H-precovered InN(0001), reaction H* + H* → H2(g) (recombinative desorption) at two neighbouring top atoms (In-H and In-H), H on three top atoms in four, 1.30 nm² cell
functional: r2SCAN+rVV10
R(H-H) in the transition-state geometry, new bond: 0.93 Å
TS bond length of the shorter of the two In–H bonds that are cleaved: 2.02 Å
TS bond length of the longer of the two In–H bonds that are cleaved: 2.07 Å
lower bound on ν‡ (imaginary mode, absolute value): 489 cm-1

H-covered 3C-SiC(001)-2×1, reaction H* + H* → H2(g) (recombinative desorption) at the two atoms of one dimer (Si-H and Si-H), 1.52 nm² cell
functional: r2SCAN+rVV10
remark: other bonds change too
R(H-H) in the transition-state geometry, new bond: 0.99 Å
TS bond length of the shorter of the two Si–H bonds that are cleaved: 1.68 Å
TS bond length of the longer of the two Si–H bonds that are cleaved: 2.24 Å
lower bound on ν‡ (imaginary mode, absolute value): 968 cm-1